Q: What does scalar-relativistic r2SCAN give for the F–Ta pair (neutral atoms, isolated) (lowest-lying state found, rV(r)/(Z_1Z_2) in atomic units) (remark: not checked against measurements; lacks spin-orbit coupling, which matters here)?
A: The screening function (1.4 Å apart) is -2.42e-05 and the screening function (1.5 Å apart) is -0.000550.